DFT results

hybrid DFT (HSE06) run on Ca2CrSbO6 (space group P21/c), (010) surface, 8.3 Å film finished: magnetization M = 0.17 Bohr magnetons per atom
hybrid DFT (HSE06) run on orthorhombic AlNi5 (space group Pmmn) finished: magnetization M = 0.52 Bohr magnetons per atom
AM05 run on AlCoFe4, slab cut parallel to the (110) plane, ≈8 Å thick, Al → In substitution at the outermost Al sites finished: magnetization M = 1.84 Bohr magnetons per atom
DFT (r2SCAN) run on hexagonal PdCo2 (space group P-62m) finished: magnetization M = 1.39 Bohr magnetons per atom
r²SCAN+rVV10 run on orthorhombic CuMnBa4Si6 (space group Fmm2) (remark: not the ground state) finished: magnetization M = 0.35 Bohr magnetons per atom
DFT (PBEsol) run on (010)-oriented monoclinic IrV2Te6 surface (space group C2/m), 5.9 Å slab finished: magnetization M = 0.00 Bohr magnetons per atom
DFT (LDA) run on (100)-oriented tetragonal Cr2As surface (space group P4/nmm), 7.0 Å slab finished: magnetization M = 0.71 Bohr magnetons per atom
DFT (r2SCAN) run on tetragonal NiBa2N2 (space group I4/mmm) finished: magnetization M = 0.40 Bohr magnetons per atom
DFT (r2SCAN) run on (010)-oriented monoclinic CrCuBaTe3 surface (space group P2_1/m), 4.2 Å slab finished: magnetization M = 0.50 Bohr magnetons per atom
DFT (PBEsol) run on tetragonal TiP (titanium monophosphide) (space group I4_1md) finished: magnetization M = 0.17 Bohr magnetons per atom
HSE12s run on orthorhombic MnCrSb2O8 (space group Cmmm) (remark: not the ground state) finished: magnetization M = 0.58 Bohr magnetons per atom
SOGGA run on (100)-oriented tetragonal Ni5Co4 surface (space group I4/mmm), 3.7 Å slab finished: magnetization M = 1.25 Bohr magnetons per atom
DFT (r2SCAN) run on RhPtPd4, (001) film, about 13 Å thick (on the ordered crystal's own axes), with Cu for the outermost Pd finished: magnetization M = 0.55 Bohr magnetons per atom
DFT (PBEsol) run on TiPt2Al, (110) film, about 8 Å thick, with In for the outermost Al finished: magnetization M = 0.04 Bohr magnetons per atom
hybrid DFT (HSE06) run on tetragonal Cu2CoSc3 (space group P4/mmm) finished: magnetization M = 0.08 Bohr magnetons per atom
DFT (PBEsol) run on trigonal Mn6Nb4SiGe (space group P-3m1) finished: magnetization M = 0.45 Bohr magnetons per atom
DFT (PBEsol) run on (110)-oriented cubic FeFr3F6 surface (space group Fm-3m), 6.8 Å slab finished: magnetization M = 0.50 Bohr magnetons per atom
DFT (PBEsol) run on monoclinic Cu5Co3 (space group P2/m) finished: magnetization M = 0.58 Bohr magnetons per atom
WC run on L12 NiFe3 finished: magnetization M = 1.53 Bohr magnetons per atom
DFT (r2SCAN) run on monoclinic Ni4CoFe (space group Pm) finished: magnetization M = 1.26 Bohr magnetons per atom
DFT (PBEsol) run on hexagonal FeCN2 (iron(II) carbodiimide) (space group P6_3/mmc), (11-20) surface, 7.6 Å slab (remark: not the ground state) finished: magnetization M = 0.90 Bohr magnetons per atom
DFT (r2SCAN) run on (100)-oriented tetragonal MnCs2F2Cl4 surface (space group I4/mmm), 13.8 Å slab finished: magnetization M = 0.33 Bohr magnetons per atom
hybrid DFT (HSE06) run on rhombohedral KIrF6 (potassium hexafluoroiridate(V)) (space group R-3m), (11-20) surface, 11.4 Å slab finished: magnetization M = 0.25 Bohr magnetons per atom
DFT (PBEsol) run on (110)-oriented tetragonal Pt2Co surface (space group I4/mmm), 5.7 Å slab finished: magnetization M = 0.90 Bohr magnetons per atom
PBEsol+SOC run on Pr2O2Te (space group I4/mmm), (100) surface, 5.9 Å film finished: magnetization M = 0.79 Bohr magnetons per atom
DFT (PBEsol) run on CoPt2O6, (10-10) film, about 13 Å thick (on the ordered crystal's own axes) finished: magnetization M = 0.33 Bohr magnetons per atom
WC run on orthorhombic CoFe2Mn2 (space group Fmmm) finished: magnetization M = 1.64 Bohr magnetons per atom
HSEsol run on RbVBr3 (space group P63/mmc), (10-10) surface, 19.0 Å film finished: magnetization M = 0.60 Bohr magnetons per atom
hybrid DFT (HSE06) run on orthorhombic Ni2Cu6Ru (space group Immm) finished: magnetization M = 0.37 Bohr magnetons per atom
WC run on cubic Mn3Si (trimanganese silicide) (space group Fm-3m) (remark: doubtful) finished: magnetization M = 0.29 Bohr magnetons per atom
DFT (PBEsol) run on BaNbRhO6 (space group P312), (11-20) surface, 7.9 Å film finished: magnetization M = 0.07 Bohr magnetons per atom
MS-B86bl run on (100)-oriented tetragonal AuRhFe2 surface (space group I4/mmm), 5.7 Å slab finished: magnetization M = 1.81 Bohr magnetons per atom